Calculated properties

Within DFT (PBE), a Mn_V center in AlB2-type vanadium diboride in P6/mmm, hexagonal (1-in-8 replacement) is found to have a substitution energy E_sub of 1.71 eV.
Within DFT (PBE), P substituting for C in Al2CS in R3m (1 in 7) (remark: doubtful: it includes the strain energy of another functional's geometry) is found to have a substitution energy E_sub of -0.71 eV.
An Al_Ti center in 1T-titanium disulfide (1-in-9 replacement) was studied in PBE+D3(BJ), where its substitution energy E_sub equals 1.95 eV.
A Se_Te center (next to 1 Cd and 3 Mg) in ZnCdMgTe3 in P6_3mc, hexagonal (1-in-18 replacement) was studied in DFT (PBEsol), where its substitution energy E_sub equals -0.69 eV.
A Si_Al center in Al12Mn in Im-3, cubic (1-in-24 replacement) was studied in r2SCAN meta-GGA, where its substitution energy E_sub equals 0.39 eV.
A Pb_Pt center in PtIrMo6 in Pm-3, cubic (1-in-4 replacement) was studied in AM05 (remark: doubtful: it includes the strain energy of another functional's geometry), where its substitution energy E_sub equals 2.25 eV.
Within PBE+D3(BJ), a Si_Al center (site 3 of 4) in Al4TeSeS2 in P3m1, trigonal (1-in-16 replacement) is found to have a substitution energy E_sub of 1.89 eV.
Within SevenNet-l3i5 (machine-learned potential), O substituting for S in Pb2TeS in R-3m (1 in 7) is found to have a substitution energy E_sub of -0.49 eV.
A Te_P center (next to 1 Al and 3 In) in AlIn2P2Sb in P3m1, trigonal (1-in-8 replacement) was studied in DFT (PBE) (remark: doubtful: it includes the strain energy of another functional's geometry), where its substitution energy E_sub equals 0.81 eV.
An Al_Sc center (site 1 of 2) in In2Sc3N5 in Immm, orthorhombic (1-in-9 replacement) was studied in DFT-LDA, where its substitution energy E_sub equals 2.19 eV.
A Mg_In center in AgInTe2 (silver indium telluride) in R-3m, rhombohedral (1-in-7 replacement) was studied in r2SCAN meta-GGA, where its substitution energy E_sub equals -0.65 eV.
A P_As center (site 2 of 2) in Ga5As4Bi in Cm, monoclinic (1-in-12 replacement) was studied in r2SCAN meta-GGA (remark: doubtful: it includes the strain energy of another functional's geometry), where its substitution energy E_sub equals 0.01 eV.